Task: estimate the r2SCAN+D3(BJ)-ATM result for a (110) film of YSc2N3 (about 9 Å thick ({100} on the underlying cubic axes), with Ga for the outermost Y).
Answer: calculated lowest direct band-gap energy E$_{dir}$ 0.782 eV

Task: estimate the DFT (PBEsol) result for SrCaSnPbO6 in I-4.
Answer: average volume per atom 14 Å3/atom

Q: What does DFT (PBE) give for neutral Fe on the Co site (next to 4 Co, 4 Fe and 4 Pt) in Fe$_{2}$Pt$_{3}$Co$_{3}$ in P$\bar{4}$m2 (32 atoms per supercell, pure elements as reference)?
A: The E$_{form}$ is 0.0 eV.

Q: What does r2SCAN meta-GGA give for the (110) facet of zinc-blende gallium phosphide (d$_{slab}$ = 9.6 Å)?
A: The specific surface energy is 0.9 J/m2.
In experiments on it, the surface energy is 1.9 J/m² (zinc-blende, (110) face).

Q: What does r2SCAN meta-GGA give for Sn-site As (site 2 of 2) in SnGe$_{4}$ in Cm (1 out of 6)?
A: The density of states within about 0.4 eV of the Fermi energy is 0.120 states/eV per atom.

Q: What does DFT-LDA give for the (001) facet of Ti$_{2}$NbN$_{3}$ in I4/mmm (d$_{slab}$ = 12.8 Å)?
A: The work function Φ is 3.4 eV.

Q: What does DFT (PBE) give for the (11$\bar{2}$0) facet of HfZrNbN$_{3}$ in P3m1 (d$_{slab}$ = 9.6 Å)?
A: The density of states within about 0.2 eV of the Fermi energy is 0.426 states/eV per atom.

Q: What does DFT (PBEsol) give for the (0001) facet of ScZn$_{3}$ in P6$_{3}$/mmc (d$_{slab}$ = 6.5 Å) (remark: doubtful)?
A: The density of states within about 0.2 eV of the Fermi energy is 0.301 states/eV per atom.

Q: What does DFT (PBEsol) give for the (100) surface of WMo in Cmmm (6.3 Å film)?
A: The work function Φ is 4.1 eV.

Q: What does DFT (PBE) give for the (11-20) surface of Ge3C in P3m1 (3.6 Å film)?
A: The work function Φ is 4.3 eV.

Task: estimate the DFT (PBE) result for the (110) facet of chromatite (calcium chromate) (d$_{slab}$ = 10.4 Å) (remark: doubtful).
Answer: calculated lowest direct band-gap energy E$_{dir}$ 2.157 eV

Q: What does r2SCAN meta-GGA give for the (001) facet of Ag$_{2}$CO$_{3}$ (silver carbonate) in P2$_{1}$/m (d$_{slab}$ = 4.9 Å)?
A: The specific surface energy is 0.5 J/m2.

Q: What does HSE06 hybrid DFT give for the (0001) facet of hexagonal-diamond germanium (6.7 Å slab, dangling bonds saturated with H)?
A: The calculated lowest direct band-gap energy E$_{dir}$ is 1.086 eV.

Q: What does DFT (PBE) give for the (001) facet of La$_{2}$SO$_{6}$ in C2/c (d$_{slab}$ = 16.1 Å)?
A: The specific surface energy is 0.7 J/m2.

Q: What does DFT (PBEsol) give for a neutral vacancy on the Al sublattice in a sheet of Al$_{2}$BN$_{3}$ (cell size N$_{atoms}$ = 24)?
A: The distance between the outermost atomic planes is 0.000 Å, the mean radial shift ⟨Δr⟩ of the defect's first neighbours (negative if inward) is 0.213 Å and the largest atomic shift in the host crystal is 0.214 Å.

Q: What does PBE+D3 give for a neutral native Zn interstitial in 6H-zinc sulfide in P6$_{3}$mc (Zn-rich environment, 36 atoms per supercell) (remark: doubtful: it includes the strain energy of another functional's geometry)?
A: The E$_{form}$ is 2.9 eV.

Task: estimate the r2SCAN+D3(BJ) result for S-site Cl in NbMoS$_{2}$Se$_{2}$ in P$\bar{6}$m2 (1 out of 8).
Answer: lattice parameter along the a axis 3.311 Å, unit-cell edge length c 12.59 Å, average of the 3 shortest interatomic distances from the doping site 2.574 Å and ΔV/V (per-atom volumes) 0.266 %

Q: What does DFT (PBEsol) give for the (100) facet of Mg$_{2}$SnSiN$_{4}$ in I$\bar{4}$ (d$_{slab}$ = 4.7 Å)?
A: The specific surface energy is 1.6 J/m2.

Task: estimate the vdW-DF-C09 result for a two-dimensional crystal of In$_{5}$GaTe$_{3}$Se$_{3}$ in Cm (layer count 1).
Answer: E$_{vac}$ − E$_{VBM}$ 5.5 eV

Q: What does HSE06 hybrid DFT give for Ge$_{2}$PbSiN$_{4}$O$_{2}$ in P1?
A: The calculated E$_{g}$ is 2.9 eV.

Q: What does PET-OMat-S (machine-learned potential) give for the (100) facet of PdNiGeSi in Pmn2$_{1}$ (d$_{slab}$ = 8.4 Å)?
A: The specific surface energy is 1.2 J/m2.

Task: estimate the r2SCAN meta-GGA result for B-site Be in calcite-type gallium borate (1 out of 8).
Answer: net spin magnetic moment per cell 1 Bohr magnetons and maximum spin magnetic moment on a single atom 0.151 Bohr magnetons

Q: What does DFT (PBE) give for ZrSn$_{2}$SiO$_{8}$ in Cm?
A: The avg. distance from Si to its 4 NNs is 1.632 Å and the avg. distance from Sn to its 4 NNs is 1.943 Å.

Task: estimate the r2SCAN meta-GGA result for the (111) facet of Li$_{3}$As (lithium arsenide) in Pm$\bar{3}$m (d$_{slab}$ = 4.5 Å) (remark: doubtful: it includes the strain energy of another functional's geometry).
Answer: specific surface energy 0.4 J/m2